Calculations on K2TaSbO6 (Fm-3m) (temperature: 300, grain: 20) with Boltzmann equation in PET-MAD, on a structure that the potential relaxed and DFT didn't yield a share of the lattice thermal conductivity that is tunnelling between modes at 300 K by the Boltzmann equation in a learned potential of 3 %, a share of the heat-carrying phonons' scattering that is by four-phonon collisions at 300 K by the Boltzmann equation in a learned potential of 8 %, a free path beyond which half of the heat is carried at 300 K by the Boltzmann equation in a learned potential of 37.2 nm and a mean lattice thermal conductivity in grains of 20 nm at 300 K by the Boltzmann equation in a learned potential of 8.08 W/(m K). Calculations on Ga2ZrSe4 (P-3m1) (temperature: 300) with Boltzmann equation in PET-MAD, on a structure that the potential relaxed and DFT didn't yield a share of the lattice thermal conductivity that is tunnelling between modes at 300 K by the Boltzmann equation in a learned potential of 1 %, a share of the heat-carrying phonons' scattering that is by four-phonon collisions at 300 K by the Boltzmann equation in a learned potential of 8 % and a free path beyond which half of the heat is carried at 300 K by the Boltzmann equation in a learned potential of 64.8 nm. With Boltzmann equation in PET-MAD, on a structure that the potential relaxed and DFT didn't, we obtain for CuBS2 (I-42d) (temperature: 300) a share of the lattice thermal conductivity that is tunnelling between modes at 300 K by the Boltzmann equation in a learned potential of 2 %, a share of the heat-carrying phonons' scattering that is by four-phonon collisions at 300 K by the Boltzmann equation in a learned potential of 11 % and a free path beyond which half of the heat is carried at 300 K by the Boltzmann equation in a learned potential of 159.4 nm. With Boltzmann equation in PET-MAD, on a structure that the potential relaxed and DFT didn't, we obtain for MgAl2As2S4 (P-3m1) (temperature: 300) a share of the lattice thermal conductivity that is tunnelling between modes at 300 K by the Boltzmann equation in a learned potential of 0.0 %, a share of the heat-carrying phonons' scattering that is by four-phonon collisions at 300 K by the Boltzmann equation in a learned potential of 6 % and a free path beyond which half of the heat is carried at 300 K by the Boltzmann equation in a learned potential of 80.6 nm. Calculations on CsAgHg3O4 (P-42m) (temperature: 300) with Boltzmann equation in PET-MAD, on a structure that the potential relaxed and DFT didn't yield a share of the lattice thermal conductivity that is tunnelling between modes at 300 K by the Boltzmann equation in a learned potential of 36 %, a share of the heat-carrying phonons' scattering that is by four-phonon collisions at 300 K by the Boltzmann equation in a learned potential of 18 % and a free path beyond which half of the heat is carried at 300 K by the Boltzmann equation in a learned potential of 4.7 nm. Calculations on HgCdSn2O6 (Pmn21) (temperature: 300) with Boltzmann equation in PET-MAD, on a structure that the potential relaxed and DFT didn't yield a share of the lattice thermal conductivity that is tunnelling between modes at 300 K by the Boltzmann equation in a learned potential of 19 %, a share of the heat-carrying phonons' scattering that is by four-phonon collisions at 300 K by the Boltzmann equation in a learned potential of 14 % and a free path beyond which half of the heat is carried at 300 K by the Boltzmann equation in a learned potential of 13.5 nm. With Boltzmann equation in PET-MAD, on a structure that the potential relaxed and DFT didn't, we obtain for Cs3NaTiO4 (P2_12_12_1) (temperature: 300) a share of the lattice thermal conductivity that is tunnelling between modes at 300 K by the Boltzmann equation in a learned potential of 56 %, a share of the heat-carrying phonons' scattering that is by four-phonon collisions at 300 K by the Boltzmann equation in a learned potential of 21 % and a free path beyond which half of the heat is carried at 300 K by the Boltzmann equation in a learned potential of 1.4 nm. Calculations on ZnAu2O4 (I4_1/a) (temperature: 300) with Boltzmann equation in PET-MAD, on a structure that the potential relaxed and DFT didn't yield a share of the lattice thermal conductivity that is tunnelling between modes at 300 K by the Boltzmann equation in a learned potential of 6 %, a share of the heat-carrying phonons' scattering that is by four-phonon collisions at 300 K by the Boltzmann equation in a learned potential of 11 % and a free path beyond which half of the heat is carried at 300 K by the Boltzmann equation in a learned potential of 15.2 nm. Calculations on LuCo3O6 (C2/m) (temperature: 300) with Boltzmann equation in PET-MAD, on a structure that the potential relaxed and DFT didn't yield a share of the lattice thermal conductivity that is tunnelling between modes at 300 K by the Boltzmann equation in a learned potential of 1 %, a share of the heat-carrying phonons' scattering that is by four-phonon collisions at 300 K by the Boltzmann equation in a learned potential of 3 % and a free path beyond which half of the heat is carried at 300 K by the Boltzmann equation in a learned potential of 28.6 nm. With Boltzmann equation in PET-MAD, on a structure that the potential relaxed and DFT didn't, we obtain for KNiIO6 (P312) (temperature: 300) a share of the lattice thermal conductivity that is tunnelling between modes at 300 K by the Boltzmann equation in a learned potential of 2 %, a share of the heat-carrying phonons' scattering that is by four-phonon collisions at 300 K by the Boltzmann equation in a learned potential of 7 % and a free path beyond which half of the heat is carried at 300 K by the Boltzmann equation in a learned potential of 26.0 nm. With Boltzmann equation in PET-MAD, on a structure that the potential relaxed and DFT didn't, we obtain for La2Se3 (R-3c) (temperature: 300) a share of the lattice thermal conductivity that is tunnelling between modes at 300 K by the Boltzmann equation in a learned potential of 9 %, a share of the heat-carrying phonons' scattering that is by four-phonon collisions at 300 K by the Boltzmann equation in a learned potential of 8 % and a free path beyond which half of the heat is carried at 300 K by the Boltzmann equation in a learned potential of 22.5 nm. With Boltzmann equation in PET-MAD, on a structure that the potential relaxed and DFT didn't, we obtain for SrZnNI (Cmcm) (temperature: 300) a share of the lattice thermal conductivity that is tunnelling between modes at 300 K by the Boltzmann equation in a learned potential of 2 %, a share of the heat-carrying phonons' scattering that is by four-phonon collisions at 300 K by the Boltzmann equation in a learned potential of 13 % and a free path beyond which half of the heat is carried at 300 K by the Boltzmann equation in a learned potential of 20.5 nm.